DFT results

Calculations on SiMe2(NMe2)2 adsorbed on fluorinated α-Al2O3(0001), with 15.3 bridging F per nm² (coverage 0.73 per nm², intact) with r2SCAN+rVV10 yield a Bader charge on the adsorbate (net, positive for electron loss) of 0.03 e and an adsorption-induced vacuum level shift of -0.10 eV. Calculations on interstitial O in InGaZnO4 [P2/m] (with its cations ordered, in its lowest form at each charge) with DD-r2SCAN (remark: not checked against measurements) yield a V<sub>rel</sub> (q = +1, E<sub>F</sub> = VBM) of 13.4 Å3 and a relaxation volume (charge state +1, electron reservoir at the CBM) of 17.1 Å3. Calculations on the gas-phase dissociative ionization e⁻ + SiMe2F → SiMe2 + F⁺ + 2 e⁻ with B2GP-PLYP-D3(BJ)//ωB97X-D3(BJ) (remark: not checked against measurements) yield a 0 K thermochemical threshold energy of 22.92 eV. Calculations on the reaction Mo(NMe2)4 → Mo(NMe2)3* + NMe2* (Mo(NMe2)4 = tetrakis(dimethylamido)molybdenum) at a full inhibitor layer of aniline (bound by aniline → C6H6N* + ½ H2; 2.6 per nm²), less one molecule per cell, on bare Mo(110) surface (1.54 nm² cell) with optB88-vdW//r2SCAN+rVV10 (remark: not checked against measurements; an unconfirmed saddle) yield a transition-state level, with the zero of energy at the separated reactants of 0.23 eV and a change in transition-state energy due to the inhibitor (inhibited − uninhibited, most favorable site on each) of 4.07 eV. Calculations on wurtzite GaN with Ca on 8.33% of the cation sites and Hf on 8.33% of the cation sites ((0001) film at +2% biaxial strain, one quasi-random Ga40Ca4Hf4N48 cell, single domain) with r2SCAN (remark: the same calculation in r2SCAN+rVV10 missed its lab check) yield a piezoelectric strain coefficient d<sub>33</sub>,f of a clamped thin film, normal to the film plane of 5.43 pm/V. Calculations on C<sub>Si</sub> in zinc-blende GeSi (ordered model, neutral, 1e20 defects/cm³) with PBEsol (partly with r2SCAN force constants) + T-matrix and Boltzmann transport (remark: the same calculation in r2SCAN missed its lab check; the real, disordered material conducts heat much less well) yield a 200 K lattice thermal conductivity of 117 W m-1 K-1, a 400 K lattice thermal conductivity of 58.6 W m-1 K-1 and a 600 K lattice thermal conductivity of 39.1 W m-1 K-1. With ωB97M-V/SMD//B3LYP-D4, we obtain for the second transition state in the aqueous oxidation of the Si-Sn bond of SiF3-SnH3 (a cluster model of SiGeSn) by HO2⁻ (3 further explicit waters, etchant at 1 mol/L, multistep oxidation; at this point: Si-Sn breaks) a WBI(Si–Sn_leaving) of 0.28, an IAO charge on the central Si atom of 2.00 e and a q<sub>IAO</sub>(leaving Sn) of -0.11 e. With PBEsol ΔSCF on r2SCAN+rVV10 geometries, we obtain for a C atom (in C9H24N3Zr; bonded to 3 H and C; one of 3 alike) of the adsorbed product of the step O-H* + Zr(NEtMe)4 → O-Zr(NEtMe)3* + HNEtMe on silanol-terminated SiO<sub>2</sub> (α-cristobalite, (101) face) with 4.9 single ≡Si–OH sites per nm² (coverage 0.61 per nm²) (remark: not checked against measurements; the product may have lower forms) a core-level C 1s binding-energy shift (relative to C bonded to 3 H and C in gaseous Zr(NEtMe)4) of -0.02 eV. Calculations on an O atom (bonded to 2 In and 2 Zn; 2.99 Å from the defect) at interstitial H (charge -1; as a hydroxyl; nearest metals In at 2.6 Å, Zn at 2.7 Å, In at 2.7 Å, In at 2.7 Å and Zn at 2.8 Å) in amorphous ternary oxide containing indium and zinc in a mole ratio of 2 to 1 with r2SCAN (remark: not checked against measurements; a learned potential made the glass; it may ionize in a larger cell; metals trap two of the electrons, and in HSE06 such forms are almost never as stable as charge +1; without the cell's charged background, about 0.2 eV higher per unit of positive charge; with the core hole its sign may differ) yield an initial-state chemical shift of the O 1s binding energy from its mean in the defect-free film of -0.50 eV and an initial-state ΔBE(O 1s) vs. the same atom without the defect of -0.15 eV. Calculations on the etch step (*Si)3SiCl + HF(g) → (*Si)2SiClF + *SiH (HF breaking the Si-Si back bond) on Si(111) capped by a monolayer of Cl, one on each topmost Si (1.15 nm² cell) with HSE06-D3(BJ)//r2SCAN+rVV10 (remark: not checked against measurements; other bonds change too) yield a reaction energy from the separated reactants to the product of 0.40 eV. With optB86b-vdW on r2SCAN geometries, we obtain for Al<sub>Ir</sub> in iridium(IV) oxide [P4<sub>2</sub>/mnm] (remark: not checked against measurements) an E<sub>sol</sub>(Al), μ_Al = E<sub>bulk</sub>(Al), μ_Ir = E<sub>bulk</sub>(Ir) of -5.67 eV. With B2GP-PLYP-D3(BJ)//ωB97X-D3(BJ), we obtain for the gas-phase electron-impact dissociative ionization GaH<sub>2</sub>(PH<sub>3</sub>) + e⁻ → PH<sub>3</sub>⁺ + GaH<sub>2</sub> + 2e⁻ (remark: not checked against measurements) a 0 K thermochemical threshold energy of 10.18 eV.